compound & space group & system & method & remark & result \\
\hline
AuAl2 & Fm-3m & Co on Au's site, rich limits set by the pure elements or spontaneous vacancies, ignoring other compounds & PBEsol on r2SCAN geometries & not checked against measurements & Co impurity formation energy in the Au-rich limit, referenced to bulk Co 0.27 eV; Co impurity formation energy in the Al-rich limit, referenced to bulk Co -1.08 eV \\
2H-aluminum nitride & - & defect pair of a nitrogen interstitial and scandium on the aluminum site, charge +1, Cs symmetry, local vibrational mode: the only one, mainly a stretch of N-N & r²SCAN & - & isotopic shift in harmonic frequency on replacing the defect's ¹⁴N with ¹⁵N -28.7 1/cm; ¹⁴N → ¹⁵N isotope shift of the harmonic frequency for an N atom 1.26 Å from the defect N atom -24.2 1/cm \\
amorphous In-Ga-O with In:Ga = 1:2 & - & O atom (bonded to 3 Ga; 3.05 Å from the defect) at interstitial H (charge -1; as a hydroxyl; nearest metals Ga at 2.4 Å, Ga at 2.4 Å, Ga at 2.5 Å, In at 2.6 Å and Ga at 3.1 Å) & LAK on r2SCAN geometries & such values missed their lab check; a learned potential made the glass; metals trap two of the electrons, and in HSE06 such forms are almost never as stable as charge +1; includes a lasting rearrangement of the glass & ¹⁷O quadrupolar coupling constant C_Q 5.62 MHz \\
amorphous 2:3:1 indium-gallium-zinc oxide & - & Zn atom (bonded to 5 O; 3.76 Å from the defect) at an O vacancy (charge +2; the missing O was bonded to 2 In, 1 Ga and 1 Zn; nearest metals In at 2.3 Å, In at 2.6 Å, Zn at 2.7 Å, Ga at 2.7 Å and In at 3.4 Å) & LAK on r2SCAN geometries & such values missed their lab check; a learned potential made the glass & ⁶⁷Zn NMR quadrupolar coupling parameter C_Q 27.6 MHz \\
sapphire (aluminum oxide) & - & silver on the aluminum site, charge +1, spin 1/2, about C1 symmetry, nucleus: O with 3 Al at 1.91 to 2.06 Å and 1 Ag at 2.00 Å, 2.0 Å from the atom with the most spin & HSE & - & p-orbital spin population in the atom's PAW sphere 0.032 electrons \\
nitrided SiO$_2$ on (001) silicon & - & Si atom (bonded to 1 O at 1.67 Å, 1 N at 1.71 Å and 2 Si at 2.34 Å; bonded to the added N; 1.2 Å into the Si from the interface) at a regular Si-Si bond with added NH (charge 0; 0.8 Å into the Si from the interface) in a stack & HSE & one small model of the interface & q_Si (IAO, ground state) 0.95 e \\
4H-silicon carbide & P6$_3$mc & defect pair of chlorine on the carbon site and beryllium on the silicon site, global-minimum configuration found for each charge state & DD-r2SCAN & its two charges lie on unlike sites or axes; not checked against measurements & transition level ε(+/0) measured from the VBM 2.62 eV; pressure coefficient of the (+1/0) transition level relative to the valence band maximum 8 meV/GPa; d[E$_C$ − ε(+1/0)]/dP -5 meV/GPa \\
Pca2₁ Hf$_{0.5}$Zr$_{0.5}$O$_2$ with Y on 6.25% and P on 6.25% of the cation sites & - & fully relaxed, one Hf$_{14}$Zr$_{14}$Y$_2$P$_2$O$_{64}$ special quasirandom structure (SQS), single-domain, x_1 along the long axis and x_3 along P, with P referenced to fluorite & DFT-LDA & not checked against measurements & elastic modulus C11 317 GPa; elastic modulus C22 327 GPa; elastic modulus C33 337 GPa; elastic modulus C23 135 GPa; elastic modulus C13 123 GPa; elastic modulus C12 132 GPa \\